Calculated properties

| Crystal | Space group | System | Method | Remark | Result |
|---|---|---|---|---|---|
| CoCu₆Al | R3̄m | - | SevenNet-l3i5 (machine-learned potential) | - | lowest ω_opt(Γ) (< 0 if imaginary) 82.67 1/cm |
| Lu₂ZrO₅ | Cmcm | (110) surface plane, 7.6 Å slab | rev-vdW-DF2 | - | valence band maximum below the vacuum level 5.78 eV |
| BaGd2CoO5 | Immm | Cu substituting for Co, 1 in 4 | PBEsol | - | substitution energy 0.30 eV |
| CrWN2 | R3m | (11-20) surface, 8.5 Å film | BEEF-vdW | not the ground state | density of states within about 0.2 eV of the Fermi energy 0.482 states/eV per atom; spin polarization P close to the Fermi level 15.96 %; maximum site-projected spin moment 3.452 μB |
| Ir₄Co₆AgRh | Fmm2 | - | PET-OMat-S (machine-learned potential) | - | Voigt–Reuss–Hill shear modulus 101.1 GPa; VRH-averaged elastic modulus E 252.8 GPa; highest Gamma-point phonon wavenumber of the calculated cell 245.7 1/cm; ΔH_mix relative to Ir₂Co₃Ag (Pmm2) and Ir₂Co₃Rh (Pmm2) 16.14 meV atom⁻¹; VRH Poisson's ratio 0.250; polycrystalline longitudinal elastic wave velocity vl 4.633 km/s |
| Ba₉LaAu₄Bi₂ | C2/m | far configuration | HSE06 | - | calculated occupied-unoccupied gap 0.000 eV |
| MgLa₄Cu | P4/mmm | (101) surface plane, 10.6 Å slab | HSE06 | - | work function φ 2.80 eV |
| LiNi₂Si | Fm3̄m | (110) surface plane, 5.8 Å slab | r2SCAN+rVV10 | - | work function φ 4.05 eV |
| KNaLiNiO₂ | I4̄m2 | - | LDA+U | doubtful: the average over energy may be far from the value at the Fermi level itself, and can even change the other way | density of states within about 0.4 eV of the Fermi energy 0.443 states/eV per atom |
| TaNb₆Ru₇ | C2/m | - | PET-OMat-S (machine-learned potential) | without LO-TO splitting | highest optical phonon frequency at Γ 241 1/cm |
| MgSc₃O | Pm3̄m | V(Sc)×, 40-atom supercell, referenced to the pure elements | LDA | doubtful: it includes the strain energy of another functional's geometry | defect formation enthalpy ΔHf 2.20 eV |
| Rb₄KF₅ | Immm | V(F)× (site 1 of 3), periodic cell with 30 atoms | PBEsol | - | total spin moment per cell 1 μB; maximum site-projected spin moment 0.020 μB |